## ordered CdS0.25Se0.5Te0.25 (R3m), on the lattice of Hg4SSe2Te
PBEsol results
lowest optical phonon at the zone centre (negative if imaginary): 26.00 cm⁻¹

## In4Ga2Sb5As (P3m1)
r2SCAN results
formation energy: -0.24 eV per atom